Relaxed structures from a DFT study of these cases:
- a 2-atom Mo cluster on monolayer MoTe2
- a single Mo adatom on monolayer MoTe2
- a 3-atom Mo cluster on monolayer MoTe2
- a 4-atom Mo cluster on monolayer MoTe2
- a 5-atom Mo cluster on monolayer MoTe2
- a 6-atom Mo cluster on monolayer MoTe2

They can include metastable forms and reference structures, such as a clean host or a free molecule. Learned potentials proposed many of the starting structures, and made any amorphous part.

A slab (Mo18Te32, net moment 2 μB), relaxed in r2SCAN+rVV10:
50
Lattice="14.1584 0 0 7.0792 12.2615 0 0 0 22.1" pbc="T T F"
Mo 14.159 8.175 0.734
Te 14.158 3.871 1.865
Te 12.117 7.002 1.852
Te 16.194 6.993 1.858
Te 10.43 10.327 1.863
Te 17.883 10.325 1.864
Te 14.156 10.529 1.855
Te 1.76 1.017 2.038
Te 12.398 1.016 2.039
Te 5.267 1.081 2.025
Te 8.892 1.082 2.024
Te 3.57 4.02 2.026
Te 10.591 4.022 2.024
Te 5.381 7.16 2.024
Te 8.776 7.161 2.023
Te 7.078 10.23 2.038
Te 7.08 4.087 2.117
Mo 14.159 8.174 3.32
Mo 14.16 5.712 3.717
Mo 12.026 9.404 3.713
Mo 16.29 9.404 3.717
Mo 0 0 3.837
Mo 7.08 0.154 3.806
Mo 12.409 3.053 3.822
Mo 15.909 3.052 3.823
Mo 3.674 6.054 3.807
Mo 10.487 6.056 3.805
Mo 8.848 9.219 3.821
Mo 19.468 9.219 3.822
Mo 10.598 12.25 3.822
Mo 17.718 12.25 3.822
Mo 5.274 3.044 3.872
Mo 8.886 3.045 3.871
Mo 7.08 6.173 3.871
Te 12.396 7.157 5.364
Te 15.923 7.156 5.366
Te 14.158 10.21 5.364
Te 1.772 1.022 5.625
Te 12.386 1.022 5.623
Te 7.08 4.088 5.641
Te 10.641 4.084 5.65
Te 8.856 7.174 5.65
Te 7.079 10.216 5.623
Te 5.295 1.005 5.651
Te 8.865 1.007 5.651
Te 14.159 3.986 5.709
Te 3.519 4.082 5.651
Te 5.305 7.174 5.651
Te 10.533 10.267 5.706
Te 17.784 10.268 5.708

A slab (Mo18Te32, net moment 2 μB), relaxed in PBEsol:
50
Lattice="13.9651 0 0 6.9826 12.0942 0 0 0 21.7983" pbc="T T F"
Mo 13.964 8.063 0.791
Te 13.965 3.808 1.794
Te 11.912 6.876 1.785
Te 16.018 6.879 1.784
Te 10.28 10.19 1.794
Te 17.65 10.191 1.794
Te 13.966 10.434 1.785
Te 1.735 1.002 1.974
Te 12.23 1.002 1.974
Te 5.19 1.073 1.966
Te 8.775 1.073 1.967
Te 3.524 3.958 1.966
Te 10.441 3.958 1.967
Te 5.317 7.063 1.966
Te 8.648 7.063 1.966
Te 6.983 10.091 1.974
Te 6.983 4.032 2.063
Mo 13.965 8.063 3.235
Mo 13.965 5.624 3.653
Mo 11.853 9.282 3.653
Mo 16.077 9.282 3.653
Mo 0 0 3.785
Mo 6.982 0.159 3.761
Mo 5.205 3.005 3.83
Mo 8.76 3.005 3.83
Mo 12.238 3.007 3.771
Mo 15.692 3.007 3.77
Mo 3.629 5.968 3.76
Mo 10.336 5.968 3.761
Mo 6.983 6.084 3.83
Mo 8.723 9.095 3.77
Mo 19.207 9.095 3.77
Mo 10.451 12.086 3.77
Mo 17.48 12.086 3.771
Te 12.232 7.062 5.312
Te 15.699 7.062 5.311
Te 13.965 10.065 5.311
Te 1.747 1.008 5.584
Te 5.219 0.989 5.614
Te 8.746 0.989 5.614
Te 12.219 1.008 5.585
Te 3.466 4.026 5.614
Te 6.982 4.032 5.612
Te 10.499 4.026 5.614
Te 5.229 7.08 5.614
Te 8.736 7.08 5.614
Te 6.983 10.078 5.584
Te 13.965 3.939 5.662
Te 10.394 10.125 5.662
Te 17.537 10.125 5.662

A slab (Mo18Te32, net moment 2 μB), relaxed in rev-vdW-DF2:
50
Lattice="14.1524 0 0 7.0762 12.2564 0 0 0 22.0907" pbc="T T F"
Mo 14.151 8.171 0.823
Te 14.152 3.867 1.841
Te 12.077 6.97 1.813
Te 16.228 6.975 1.814
Te 10.425 10.323 1.841
Te 17.88 10.323 1.841
Te 14.154 10.567 1.813
Te 1.758 1.015 2.022
Te 12.394 1.015 2.022
Te 5.261 1.086 2.013
Te 8.891 1.087 2.013
Te 3.571 4.013 2.013
Te 10.581 4.013 2.013
Te 5.387 7.157 2.013
Te 8.766 7.157 2.013
Te 7.076 10.226 2.022
Te 7.076 4.085 2.108
Mo 14.152 8.171 3.281
Mo 14.152 5.71 3.703
Mo 12.021 9.402 3.703
Mo 16.284 9.402 3.703
Mo 0 0 3.838
Mo 7.076 0.156 3.81
Mo 12.402 3.05 3.822
Mo 15.902 3.05 3.822
Mo 10.479 6.05 3.81
Mo 3.674 6.05 3.81
Mo 8.843 9.216 3.822
Mo 19.462 9.216 3.822
Mo 10.593 12.247 3.822
Mo 17.712 12.247 3.822
Mo 5.274 3.045 3.879
Mo 8.878 3.045 3.88
Mo 7.076 6.166 3.88
Te 12.394 7.156 5.371
Te 15.91 7.156 5.371
Te 14.152 10.201 5.371
Te 1.771 1.022 5.641
Te 12.382 1.022 5.641
Te 7.076 10.212 5.641
Te 5.291 1.003 5.67
Te 8.861 1.003 5.67
Te 14.152 3.998 5.719
Te 3.514 4.081 5.67
Te 7.076 4.086 5.668
Te 10.638 4.081 5.67
Te 5.299 7.173 5.67
Te 8.854 7.173 5.67
Te 10.539 10.257 5.718
Te 17.766 10.257 5.719

A slab (Mo19Te32), relaxed in r2SCAN+rVV10:
51
Lattice="14.1584 0 0 7.0792 12.2615 0 0 0 22.1" pbc="T T F"
Te 1.654 0.955 1.787
Te 8.974 0.955 1.794
Te 12.392 7.155 1.794
Te 5.314 7.293 1.794
Te 12.388 0.891 1.883
Te 6.965 10.284 1.883
Te 17.798 10.276 1.881
Te 10.724 4.007 1.994
Te 14.042 4.003 2.012
Te 8.832 7.285 1.995
Te 15.951 7.268 2.008
Te 10.487 10.16 2.011
Te 14.27 10.181 2.007
Te 5.323 0.898 2.127
Te 3.439 4.161 2.126
Te 7.19 4.15 2.136
Mo 3.136 0.068 3.794
Mo 7.49 0.059 3.794
Mo 1.627 2.682 3.794
Mo 9.012 2.689 3.794
Mo 12.379 2.662 3.794
Mo 5.303 3.062 3.794
Mo 9.183 5.302 3.794
Mo 15.601 5.285 3.794
Mo 12.381 5.362 3.794
Mo 3.797 6.455 3.794
Mo 6.834 6.46 3.794
Mo 10.835 8.042 3.794
Mo 13.938 8.048 3.794
Mo 19.462 9.248 3.794
Mo 8.494 9.391 3.794
Mo 16.265 9.391 3.794
Mo 12.377 10.868 3.794
Mo 17.741 12.231 3.794
Mo 21.199 12.24 3.794
Te 5.323 0.898 5.462
Te 3.439 4.161 5.462
Te 7.19 4.15 5.453
Te 10.724 4.007 5.594
Te 14.042 4.003 5.576
Te 8.832 7.285 5.594
Te 15.951 7.268 5.58
Te 10.487 10.16 5.577
Te 14.27 10.181 5.582
Te 12.388 0.891 5.705
Te 6.965 10.284 5.705
Te 17.798 10.276 5.707
Te 1.654 0.955 5.801
Te 8.974 0.955 5.794
Te 12.392 7.155 5.794
Te 5.314 7.294 5.794

A slab (Mo20Te32, net moment 2 μB), relaxed in r2SCAN+rVV10:
52
Lattice="14.1584 0 0 7.0792 12.2615 0 0 0 22.1" pbc="T T F"
Te 9.182 6.938 0.8
Te 12.641 6.981 1.224
Te 10.736 3.744 1.771
Te 5.398 7.207 1.814
Te 12.455 0.799 1.943
Te 14.12 3.854 1.922
Te 16.08 7.287 1.853
Te 17.807 10.243 1.918
Te 10.666 10.295 1.908
Te 1.836 0.906 2.029
Te 8.823 0.872 1.995
Te 7.099 4.18 2.142
Te 14.104 10.241 2.123
Te 7.094 10.295 2.086
Te 5.289 1.098 2.169
Te 3.485 4.184 2.205
Mo 7.878 7.882 2.847
Mo 10.806 7.71 2.974
Mo 9.315 5.522 3.18
Mo 12.362 5.384 3.449
Mo 13.873 7.848 3.457
Mo 12.357 2.685 3.747
Mo 15.54 5.329 3.694
Mo 8.868 2.835 3.779
Mo 17.865 6.538 3.846
Mo 19.367 9.132 3.842
Mo 16.166 9.356 3.801
Mo 17.76 12.193 3.822
Mo 14.184 0.048 3.925
Mo 7.086 0.062 3.939
Mo 1.67 2.765 3.869
Mo 3.539 0.058 4.01
Mo 5.312 3.104 3.963
Mo 6.551 6.163 4.091
Mo 9.113 9.787 4.063
Mo 12.125 9.779 4.103
Te 10.593 4.196 5.297
Te 8.801 7.25 5.27
Te 12.134 7.318 5.398
Te 13.935 4.105 5.482
Te 3.365 4.267 5.532
Te 15.719 7.301 5.524
Te 12.362 0.95 5.739
Te 8.918 0.997 5.7
Te 7.157 4.038 5.711
Te 7.007 10.241 5.69
Te 14.275 10.296 5.683
Te 17.761 10.26 5.719
Te 1.722 1.028 5.848
Te 5.334 1.138 5.769
Te 5.124 7.303 6.003
Te 10.627 10.502 6.175

A slab (Mo21Te32), relaxed in r2SCAN+rVV10:
53
Lattice="14.1584 0 0 7.0792 12.2615 0 0 0 22.1" pbc="T T F"
Te 16.009 6.888 0.962
Te 14.069 10.496 0.951
Te 11.926 6.883 1.077
Te 14.14 3.856 1.886
Te 8.419 7.134 1.878
Te 10.373 10.213 1.909
Te 17.842 10.352 1.93
Te 1.722 0.965 1.966
Te 12.344 0.982 1.981
Te 6.983 10.22 2.037
Te 8.784 1.076 2.075
Te 5.085 7.114 2.053
Mo 13.974 8.13 2.067
Te 10.552 4.043 2.152
Te 5.348 0.964 2.319
Te 3.513 4.115 2.329
Te 7 4.111 2.364
Mo 16.828 8.128 3.309
Mo 15.456 10.56 3.318
Mo 15.35 5.787 3.404
Mo 12.725 10.559 3.374
Mo 12.757 5.687 3.529
Mo 11.526 8.216 3.488
Mo 14.108 0.024 3.84
Mo 12.421 2.894 3.841
Mo 10.026 6.266 3.766
Mo 8.666 9.044 3.808
Mo 3.305 0.018 3.891
Mo 10.601 0.199 3.887
Mo 1.691 2.84 3.896
Mo 5.386 9.077 3.885
Mo 8.883 2.988 4.036
Mo 6.935 6.355 4.03
Mo 5.238 3.029 4.132
Mo 7.336 0.453 4.258
Mo 3.99 6.083 4.271
Mo 14.202 8.201 4.366
Te 17.487 10.135 5.309
Te 10.694 10.079 5.404
Te 14.173 4.188 5.489
Te 10.702 4.219 5.568
Te 12.403 0.998 5.748
Te 7.058 10.243 5.655
Te 1.655 0.935 5.792
Te 7.079 4.169 5.762
Te 16.139 6.999 5.771
Te 8.737 7.216 5.846
Te 14.11 10.495 5.761
Te 5.138 0.994 5.85
Te 3.434 3.919 5.877
Te 12.301 7.126 5.88
Te 9.058 1.23 6.096
Te 5.428 7.306 6.111

A slab (Mo22Te32), relaxed in r2SCAN+rVV10:
54
Lattice="14.1584 0 0 7.0792 12.2615 0 0 0 22.1" pbc="T T F"
Te 5.21 1.494 0.72
Te 14.495 9.918 0.729
Te 10.319 10.094 0.812
Te 8.709 0.948 0.859
Mo 12.464 11.308 1.659
Te 1.601 1.202 1.831
Te 14.229 4.136 1.919
Te 12.419 6.912 1.864
Te 12.377 0.969 2.093
Te 10.605 4.118 2.13
Te 7.123 4.165 2.057
Te 17.824 10.201 2.061
Te 8.863 7.16 2.186
Te 3.703 4.173 2.319
Te 16.054 7.274 2.321
Te 5.456 7.225 2.448
Te 7.242 10.202 2.362
Mo 6.872 1.488 2.922
Mo 15.349 11.347 2.918
Mo 9.968 1.681 2.998
Mo 4.003 1.47 3.168
Mo 11.111 8.934 3.182
Mo 13.865 8.886 3.18
Mo 9.703 11.334 3.234
Mo 12.584 3.154 3.854
Mo 15.828 3.208 3.863
Mo 14.213 5.983 3.868
Mo 12.508 11.325 3.894
Mo 14.133 0.152 3.952
Mo 10.582 6.128 3.967
Mo 8.632 3.595 4.198
Mo 7.234 6.126 4.229
Mo 3.68 6.236 4.214
Mo 5.366 9.293 4.216
Mo 18.049 11.822 4.178
Mo 5.656 3.658 4.253
Mo 8.745 8.847 4.269
Mo 16.599 9.227 4.251
Te 8.749 0.965 5.176
Te 2.11 1.001 5.327
Te 12.514 7.481 5.307
Te 5.506 1.302 5.415
Te 14.478 10.266 5.422
Te 10.613 10.23 5.561
Te 12.494 1.147 5.812
Te 10.792 4.107 5.761
Te 14.198 4.113 5.805
Te 3.498 4.135 5.87
Te 15.927 7.125 5.872
Te 7.174 10.407 5.905
Te 5.455 7.234 5.995
Te 9.024 7.009 6.127
Te 7.175 4.268 6.343
Te 17.952 10.205 6.322
